Simulation summary

DFT-PBEsol predicts that calcite-type ZnCO$_3$ has an elastic-constant Debye temperature T$_D$ of 557.4 K.
DFT-PBEsol gives orthorhombic Ca$_2$Si an elastic-constant Debye temperature T$_D$ of 353.1 K.
DFT-PBEsol predicts that CaCdC2O6 (R-3) has an elastic-constant Debye temperature T$_D$ of 431.7 K.
DFT-PBEsol gives ScGaAl$_2$N$_4$ (P4mm) an elastic-constant Debye temperature T$_D$ of 920.8 K.